reaction Ru(C6H6)(chd)(g) → Ru(s) + 5/3 C6H6(g) + C2H4(g), chd: 1,3-cyclohexadiene
functional: CCSD(T) with measured sublimation enthalpies
enthalpy change of the reaction at 298 K: -0.59 eV

the reaction 1/2 [RhCl3]2(g) + 1/2 B2H6(g) → Rh(s) + BCl3(g) + 3/2 H2(g)
functional: ωB97M(2) with measured sublimation enthalpies
remark: the same calculation in ωB97M-V missed its lab check
enthalpy change of the reaction at 298 K: -3.69 eV

the reaction NiCp2(g) + Si2H6(g) → NiSi2(s) + 2 CpH(g) + 2 H2(g)
functional: CCSD(T) with measured sublimation enthalpies and rev-vdW-DF2's formation energy of the solid
enthalpy change of the reaction at 298 K: -1.90 eV

the reaction 2 MoO2Cl2(g) + 8 HCOOH(g) → Mo(s) + MoCl4(g) + 8 CO2(g) + 4 H2(g) + 4 H2O(g)
functional: ωB97M-V with measured sublimation enthalpies
remark: this method missed its lab check
enthalpy change of the reaction at 298 K: -2.44 eV

MoSi2 deposition via Mo(C6H6)2(g) + Si2H6(g) → MoSi2(s) + 2 C6H6(g) + 3 H2(g)
functional: ωB97M-V with measured sublimation enthalpies and rev-vdW-DF2's formation energy of the solid
remark: this method missed its lab check
enthalpy change of the reaction at 298 K: -4.07 eV

reaction TiBr4(g) + 7/2 [AlCl3]2(g) + 13/2 H2(g) → Al3Ti(s) + 4 AlBrCl2(g) + 13 HCl(g)
functional: ωB97M(2) with measured sublimation enthalpies and rev-vdW-DF2's formation energy of the solid
remark: the same calculation in ωB97M-V missed its lab check
enthalpy change of the reaction at 298 K: 16.66 eV

reaction IrCp(CO)2(g) + 5 HCOOH(g) → Ir(s) + 12 CO(g) + 15/2 H2(g)
functional: ωB97M-V with measured sublimation enthalpies
remark: this method missed its lab check
enthalpy change of the reaction at 298 K: 7.99 eV